Crystal	Space group	System	Method	Result
Sc<sub>17</sub>GaIr<sub>6</sub>O<sub>36</sub>	P1	-	r2SCANh	magnetic moment 0.00 μB per atom
Mg4ZnSe5	P3m1	-	r2SCAN+rVV10	formation energy -1.32 eV per atom
SrCa(O2)2	C2/m	-	a learned potential, on slabs that it relaxed and DFT didn't	mean surface energy of the equilibrium shape, from slabs that a learned potential relaxed and DFT didn't 0.66 J/m²; share of the equilibrium shape on its main form of face, from slabs that a learned potential relaxed and DFT didn't 34 %; flatness of the equilibrium shape, from slabs that a learned potential relaxed and DFT didn't 1.11; elongation of the equilibrium shape, from slabs that a learned potential relaxed and DFT didn't 1.27; sphericity of the equilibrium shape, from slabs that a learned potential relaxed and DFT didn't 0.824
HfTa<sub>2</sub>C<sub>2</sub>	R-3m	-	DFT-r2SCAN	volume 13.3 Å³ per atom
Y<sub>5</sub>BiTe<sub>5</sub>	C2/m	-	r2SCAN+rVV10	density 6.16 g/cm³; energy above competing phases 8 meV/atom; cohesive energy 4.91 eV/atom; states at Fermi level 0.33 per eV per atom
(40-1) Zr<sub>2</sub>Cu surface	C2/m	-	DFT-r2SCAN	surface energy 1.84 J/m²
(110) half-Heusler ZrRhSb surface	-	-	r2SCAN+rVV10	ionization energy 4.15 eV
Cu<sub>2</sub>NiO<sub>4</sub>	C2/c	-	DFT-r2SCAN	formation energy -0.71 eV per atom
Hf2Ni7	C2/m	(20-1) surface, no spin	DFT-r2SCAN	work function 4.32 eV
Rb<sub>2</sub>InGe<sub>4</sub>As<sub>7</sub>	Cm	-	DFT-r2SCAN	formation energy -0.31 eV per atom
Cu<sub>2</sub>As	P4/nmm	-	DFT-r2SCAN	formation energy 0.01 eV per atom
GdAl<sub>3</sub>	Pm-3m	-	DFT-r2SCAN	formation energy -0.42 eV per atom
(101) Hf<sub>4</sub>TaN<sub>4</sub> surface	I4/m	-	DFT (LDA)	surface energy 2.85 J/m²
(10-10) IrZn surface	P-6m2	-	DFT-r2SCAN	surface energy 1.72 J/m²
(100) Sc<sub>3</sub>ZnO surface	Pm-3m	-	DFT-r2SCAN	adsorption energy of whole H2 in r2SCAN -0.38 eV
Zr<sub>5</sub>Pb<sub>3</sub>Sn	P6<sub>3</sub>/mcm	-	DFT-r2SCAN	volume 23.1 Å³ per atom